First-principles data

amorphous In-Ga-Zn oxide (In:Ga:Zn = 1:4:1), O atom (neighbours Ga at 1.83 Å (which has 4 O), Ga at 1.86 Å (3 O), In at 2.21 Å (6 O); 2.3 Å from the defect) at an O vacancy (charge 0; the missing O was bonded to 3 Ga; nearest metals Ga at 1.6 Å, Ga at 1.7 Å, Ga at 2.4 Å, Ga at 2.8 Å and Ga at 3.2 Å) / HSE06 ΔSCF on r²SCAN geometries (remark: not checked against measurements; a learned potential made the glass) / oxygen 1s core-level binding energy minus its mean value in the film without defects: 0.00 eV
pristine monoclinic HfO<sub>2</sub>(-111), O atom (bonded to C, and to Hf of the surface; one of 2 alike) of intact adsorbed CO2, coverage 0.76 per nm² / PBEsol ΔSCF on r²SCAN+rVV10 geometries (remark: not checked against measurements) / chemical shift ΔE<sub>b</sub> of the oxygen 1s binding energy relative to oxygen bonded to carbon in CO<sub>2</sub> vapour: -4.64 eV
Al<sub>2</sub>O<sub>3</sub> on (0001) Al<sub>0.25</sub>Ga<sub>0.75</sub>N, O atom (bonded to 3 Al at 1.78 to 1.93 Å; 3.0 Å from the defect's centre; 5.3 Å into the amorphous Al2O3 from the interface at the Ga face (0001) of Al0.25Ga0.75N) at an O vacancy (charge +1; spin moment 1 μB; 4.8 Å into the amorphous Al2O3 from the interface at the Ga face (0001) of Al0.25Ga0.75N) in a stack / HSE06 ΔSCF (remark: atoms' shifts narrowly missed their lab check; one small model of the interface; the glass has partly ordered; the mean of any spin-split line; atoms move off their sites) / O 1s binding energy shift relative to the average inside the defect-free amorphous Al<sub>2</sub>O<sub>3</sub>: 0.62 eV
InGaZnO4 [P2/m], Ga on Zn's site next to a vacancy of Zn, Ga and Zn ordered in rows, charge -1, atom: O with 3 Ga at 1.85 to 2.03 Å, 2.0 Å from the defect / HSE06 ΔSCF on r²SCAN geometries (remark: such values missed their lab check) / ΔE<sub>B</sub>(O 1s) relative to the same site in the perfect lattice: -0.40 eV / O 1s core-level shift with respect to the site-averaged pristine bulk value: -0.13 eV
ZnO, Ga-on-Zn substitution (Ga<sub>Zn</sub>), charge +1, atom: O with 1 Ga at 1.87 Å and 3 Zn at 2.03 to 2.04 Å, 1.9 Å from the defect / r²SCAN ΔSCF (remark: such values missed their lab check) / O 1s core-level shift relative to the perfect crystal: 1.03 eV / initial-state component of the oxygen 1s XPS chemical shift, referenced to the defect-free host: 1.00 eV / core-hole screening component of the oxygen 1s XPS chemical shift vs. the defect-free crystal: 0.03 eV
bare Si(100) in the p(2×2) buckled-dimer reconstruction, O atom (bonded to H and C, and to Si of the surface) of intact adsorbed iPrOH, coverage 0.85 per nm² / r²SCAN ΔSCF on r²SCAN+rVV10 geometries (remark: not checked against measurements) / core-level O 1s binding-energy shift (relative to O bonded to H and C in gaseous iPrOH): 1.24 eV / initial-state part of the O 1s shift (relative to O bonded to H and C in gaseous iPrOH): 3.87 eV / final-state (screening) part of the O 1s shift (relative to O bonded to H and C in gaseous iPrOH): -2.63 eV
SiO<sub>2</sub>/Si<sub>0.75</sub>Ge<sub>0.25</sub>(001) strained to Si, O atom (bonded to 2 Si at 1.62 to 1.63 Å with an angle of 145°; 2.6 Å from the defect's centre; 1.5 Å into the amorphous SiO2 from the interface) at an O vacancy with added F (charge +1; 1.8 Å into the amorphous SiO2 from the interface) in a stack / PBEsol ΔSCF on HSE06 geometries (remark: atoms' shifts narrowly missed their lab check; one small model of the interface; the alloy is an ordered stand-in) / O 1s binding energy shift relative to the average inside the defect-free amorphous SiO<sub>2</sub>: -0.01 eV / O 1s ΔBE (initial-state part, ref. mean BE inside a-SiO<sub>2</sub> without the defect): 0.97 eV / O 1s binding energy shift arising from final-state effects, relative to the average line inside the amorphous SiO<sub>2</sub> in the absence of the defect: -0.98 eV
α-quartz SiO<sub>2</sub> [P3<sub>2</sub>21, trigonal], O self-interstitial paired with an O self-interstitial (O<sub>i</sub>–O<sub>i</sub>), charge -2, atom: O with 1 O at 1.48 Å and 1 Si at 1.76 Å, part of the defect / PBEsol ΔSCF on r²SCAN geometries (remark: such values missed their lab check) / O 1s core-level shift relative to the perfect crystal: -2.98 eV
a-In-Ga-O (cation ratio In:Ga = 3:1), O atom (neighbours Ga at 1.98 Å (which has 4 O), In at 2.13 Å (5 O), In at 2.24 Å (6 O), In at 2.25 Å (6 O); 2.62 Å from the defect) at an O vacancy holding two H (charge 0; as two H on metals; the missing O was bonded to 2 In and 2 Ga; nearest metals Ga at 2.1 Å, In at 2.1 Å, Ga at 2.2 Å, In at 2.5 Å and Ga at 3.3 Å) / r²SCAN ΔSCF (remark: not checked against measurements; a learned potential made the glass) / oxygen 1s core-level binding energy minus its mean value in the film without defects: 0.23 eV
amorphous In-Ga-Zn-O (In:Ga:Zn = 4:1:1), O atom (of those within 4 Å) whose 1s level changes most at an O vacancy holding one H (charge +1) / r²SCAN ΔSCF (remark: not checked against measurements; a learned potential made the glass; without the cell's charged background, about 0.2 eV higher per unit of positive charge; some sites include a lasting rearrangement of the glass) / average O 1s binding energy shift of 12 sites with respect to the O average in the defect-free film: 0.35 eV / O 1s BE shift vs. the defect-free film's O mean (lowest of 12 sites): -0.09 eV / E<sub>b</sub>(O 1s, highest of 12 sites) − E<sub>b</sub>(O 1s, defect-free film mean): 0.89 eV
amorphous In-Zn oxide (In:Zn = 2:1), O atom (of those within 4 Å) whose 1s level changes most at an O vacancy (charge +2) / HSE06 ΔSCF on r²SCAN geometries (remark: not checked against measurements; a learned potential made the glass; without the cell's charged background, about 0.2 eV higher per unit of positive charge; some sites include a lasting rearrangement of the glass) / average O 1s binding energy shift of 8 sites with respect to the O average in the defect-free film: 0.42 eV / O 1s BE shift vs. the defect-free film's O mean (lowest of 8 sites): 0.04 eV / E<sub>b</sub>(O 1s, highest of 8 sites) − E<sub>b</sub>(O 1s, defect-free film mean): 1.12 eV / site-averaged oxygen 1s core-electron binding energy shift (ΔCEBE) for the 3 sites bonded to 3 indium and 1 zinc atoms, relative to the oxygen mean in the defect-free film: 0.32 eV / mean shift in O 1s core-electron binding energy (ΔCEBE) across the 3 sites whose first coordination shell is 4 In, measured from the O average in the defect-free film: 0.67 eV
HfO<sub>2</sub> (orthorhombic, (100) orientation) on SiO<sub>2</sub> (amorphous), O atom (bonded to 2 Si at 1.60 to 1.63 Å with an angle of 138°; 2.0 Å into the amorphous SiO2 from the interface) in a stack / PBEsol ΔSCF on HSE06 geometries (remark: atoms' shifts narrowly missed their lab check; one small model of the interface; includes this model's interface dipole) / O 1s binding energy minus its mean value inside the orthorhombic HfO<sub>2</sub>: 1.02 eV / initial-state part of the O 1s shift (relative to the mean line inside the orthorhombic HfO2): -0.37 eV / final-state (screening) part of the O 1s shift (relative to the mean line inside the orthorhombic HfO2): 1.39 eV
amorphous Ga2O3, O atom (neighbours Ga at 1.97 Å (which has 4 O), Ga at 2.00 Å (5 O), Ga at 2.03 Å (5 O), Ga at 2.24 Å (5 O)), defect-free, quenched sample 2 / HSE06 ΔSCF on r²SCAN geometries (remark: not checked against measurements; a learned potential made the glass) / oxygen 1s core-level binding energy minus its mean value in the film without defects: 0.34 eV
alpha-Al<sub>2</sub>O<sub>3</sub>, H at an interstitial site paired with a Cl-on-O substitution (H<sub>i</sub>–Cl<sub>O</sub>), charge +2, atom: O with 1 H at 0.99 Å and 3 Al at 1.86 to 2.10 Å, 1.0 Å from the defect / HSE06 ΔSCF on r²SCAN geometries (remark: such values missed their lab check) / O 1s core-level shift relative to the perfect crystal: 2.28 eV
SiO<sub>2</sub>/Si(110), O atom (bonded to 2 Si at 1.63 to 1.67 Å with an angle of 127°; 3.3 Å from the defect's centre; 0.9 Å into the amorphous SiO2 from the interface) at a Si dangling bond (backed by three Si, a centre of the Pb family) (charge 0; spin moment 1 μB; 0.9 Å into the Si from the interface) in a stack / r²SCAN ΔSCF on HSE06 geometries (remark: atoms' shifts narrowly missed their lab check; one small model of the interface; the mean of any spin-split line) / O 1s CLS vs. the same atom with the defect absent: -0.01 eV
amorphous HfO<sub>2</sub>/amorphous In<sub>3</sub>GaZn<sub>2</sub>O<sub>8</sub> heterostructure, O atom (bonded to 1 H at 0.99 Å, 1 Ga at 2.08 Å, 1 In at 2.27 Å and 1 Hf at 2.33 Å; bonded to the added H; 2.0 Å into the amorphous In3GaZn2O8 from the interface) at N on O's site with added H (charge +3; spin moment 1 μB; 1.8 Å into the amorphous In3GaZn2O8 from the interface) in a stack / r²SCAN ΔSCF on HSE06 geometries (remark: atoms' shifts narrowly missed their lab check; one small model of the interface; the mean of any spin-split line; includes a wider rearrangement of the stack; atoms move off their sites; a lower structure may be missing) / O 1s binding energy shift relative to the average inside the defect-free amorphous In<sub>3</sub>GaZn<sub>2</sub>O<sub>8</sub>: 2.05 eV
amorphous In-Ga-Zn-O (In:Ga:Zn = 1:3:2), O atom (of a hydroxyl; neighbours Zn at 1.98 Å (which has 4 O), Ga at 2.08 Å (5 O), In at 2.21 Å (5 O); H at 1.016 Å; 1.02 Å from the defect) at interstitial H (charge -1; as a hydroxyl; nearest metals Zn at 2.2 Å, Ga at 2.5 Å, Ga at 2.7 Å, In at 2.8 Å and Ga at 3.0 Å) / LAK ΔSCF on r²SCAN geometries (remark: a learned potential made the glass; it may ionize in a larger cell; metals trap two of the electrons, and in HSE06 such forms are almost never as stable as charge +1; includes a lasting rearrangement of the glass; without the cell's charged background, about 0.2 eV higher per unit of positive charge) / oxygen 1s core-level binding energy minus its mean value in the film without defects: 0.50 eV
a-In-Zn-O (cation ratio In:Zn = 1:3), O atom (neighbours Zn at 1.95 Å (which has 4 O), Zn at 2.07 Å (4 O), Zn at 2.08 Å (4 O), In at 2.11 Å (5 O); 2.44 Å from the defect) at an O vacancy (charge 0; the missing O was bonded to 3 In and 1 Zn; nearest metals In at 2.0 Å, In at 2.0 Å, In at 2.7 Å, Zn at 2.7 Å and Zn at 2.9 Å) / HSE06 ΔSCF on r²SCAN geometries (remark: not checked against measurements; a learned potential made the glass; it may ionize in a larger cell) / oxygen 1s core-level binding energy minus its mean value in the film without defects: 0.50 eV
pristine (0001) facet of hexagonal-phase La<sub>2</sub>O<sub>3</sub>, surface O atom (bonded to H and 3 La; donating an H bond to O; 0.4 Å above the adsorbate-free surface's top heavy atom) beside reacted MeOH (split into CH3O (on La) and H (on La and O)), coverage 0.83 per nm² / HSE06 ΔSCF on r²SCAN+rVV10 geometries (remark: its lab check passed, but had no case like this; the substrate's O line converged slowly; other products may be lower; a little less sure, as it converged slowly) / O 1s BE shift from the substrate signal: 2.21 eV
amorphous In-Zn oxide (In:Zn = 1:1), O atom (neighbours Zn at 1.99 Å (which has 3 O), In at 2.08 Å (5 O), In at 2.11 Å (5 O), Zn at 2.42 Å (4 O); 2.39 Å from the defect) at an O vacancy (charge 0; the missing O was bonded to 1 In and 3 Zn; nearest metals Zn at 1.5 Å, Zn at 1.7 Å, Zn at 1.7 Å, Zn at 2.7 Å and In at 3.0 Å) / r²SCAN ΔSCF (remark: not checked against measurements; a learned potential made the glass; it may ionize in a larger cell; includes a lasting rearrangement of the glass) / oxygen 1s core-level binding energy minus its mean value in the film without defects: 0.08 eV
amorphous In-Ga-Zn-O (In:Ga:Zn = 3:1:1), O atom (neighbours Ga at 1.85 Å (which has 4 O), Ga at 1.88 Å (4 O), Zn at 1.93 Å (4 O); 2.44 Å from the defect) at interstitial H (charge -1; as H on metal; nearest metals In at 1.8 Å, Ga at 1.8 Å, In at 3.1 Å, Ga at 3.1 Å and In at 3.4 Å) / LAK ΔSCF on r²SCAN geometries (remark: not checked against measurements; a learned potential made the glass; usually not the lowest form at this charge; without the cell's charged background, about 0.2 eV higher per unit of positive charge) / oxygen 1s core-level binding energy minus its mean value in the film without defects: 0.05 eV
amorphous ZrO<sub>2</sub>/amorphous Al<sub>2</sub>O<sub>3</sub> heterostructure, O atom (bonded to 1 Al at 1.88 Å and 2 Zr at 2.05 to 2.14 Å; 2.8 Å from the defect's centre; 1.7 Å into the amorphous ZrO2 from the interface) at an O vacancy (charge +2; 3.1 Å into the amorphous ZrO2 from the interface) in a stack / HSE06 ΔSCF (remark: atoms' shifts narrowly missed their lab check; one small model of the interface; includes a wider rearrangement of the stack) / O 1s binding energy shift relative to the average inside the defect-free amorphous ZrO<sub>2</sub>: 1.24 eV
amorphous In-Ga oxide (In:Ga = 2:1), hydroxyl's O at interstitial H (charge +1) / LAK ΔSCF on r²SCAN geometries (remark: a learned potential made the glass; without the cell's charged background, about 0.2 eV higher per unit of positive charge; some sites include a lasting rearrangement of the glass) / average O 1s binding energy shift of 8 sites with respect to the O average in the defect-free film: 1.70 eV / O 1s BE shift vs. the defect-free film's O mean (lowest of 8 sites): 1.21 eV / E<sub>b</sub>(O 1s, highest of 8 sites) − E<sub>b</sub>(O 1s, defect-free film mean): 2.20 eV / mean shift in O 1s core-electron binding energy (ΔCEBE) across the 3 sites whose first coordination shell is 3 In, measured from the O average in the defect-free film: 1.75 eV / site-averaged oxygen 1s core-electron binding energy shift (ΔCEBE) for the 3 sites bonded to 1 indium and 2 gallium atoms, relative to the oxygen mean in the defect-free film: 1.92 eV
pristine (001) facet of C54-type TiSi<sub>2</sub>, O atom (bonded to C, and to Si and Ti of the surface) of intact adsorbed CoCp(CO)2, coverage 0.64 per nm² / RPBE ΔSCF on r²SCAN+rVV10 geometries (remark: not checked against measurements; the thin slab distorts; the surface is metastable, as it has a lower form; at best metastable, as a reacted form is lower; a bond of the surface opens) / core-level O 1s binding-energy shift (relative to O bonded to C in gaseous CoCp(CO)2, after adding the adsorbate-free surface's work function): -3.59 eV